| formula | case | functional | remark | smallest ruthenium–phosphorus internuclear separation (central atom to ligand) [Å] | max. central atom-ligand distance d(Ru-P) [Å] | min ∠P-Ru-P [degrees] | maximum P–Ru–P valence angle [degrees] |
|---|---|---|---|---|---|---|---|
| gaseous Ru(PF3)4⁻ | doublet, anion of: tetrakis(trifluorophosphine)ruthenium | ωB97X-D3(BJ) | - | 2.129 | 2.172 | 96 | 119 |
| gaseous Ru(PF3)3 | name: tris(trifluorophosphine)ruthenium | ωB97X-D3(BJ) | a ground state's spin is unsure | 2.092 | 2.177 | 90 | 132 |